Crystal  System  Theory  Remark  Net s spin on the atom (in its PAW sphere) [electrons]  Net p spin on the atom (in its PAW sphere) [electrons]  Net d spin on the atom (in its PAW sphere) [electrons]
low-density amorphous InGaZnO₄ (5.53 g/cm³)  Ga atom (neighbours O at 1.83, 1.87 and 1.95 Å; nearest metal Ga at 2.76 Å; 1.83 Å from the defect) with the most spin in its sphere at an O vacancy (charge +1; the missing O was bonded to 3 In and 1 Ga; nearest metals Ga at 1.8 Å, In at 2.3 Å, In at 2.5 Å, In at 2.7 Å and Ga at 3.3 Å)  LAK on r2SCAN geometries  a learned potential made the glass; this form is never the stable one in HSE06  0.152  0.127  -0.004
non-crystalline In–Ga–Zn oxide with [In]:[Ga]:[Zn] = 4:1:1  In atom (neighbours O at 2.03, 2.10, 2.14, 2.24 and 2.35 Å; nearest metal In at 2.83 Å; 2.26 Å from the defect) at an O vacancy (charge +1; the missing O was bonded to 3 In; nearest metals In at 1.8 Å, In at 2.3 Å, In at 2.7 Å, In at 3.8 Å and In at 3.9 Å)  HSE06 on r2SCAN geometries  a learned potential made the glass; it may ionize in a larger cell; this form is never the stable one in HSE06  0.049  0.029  0.008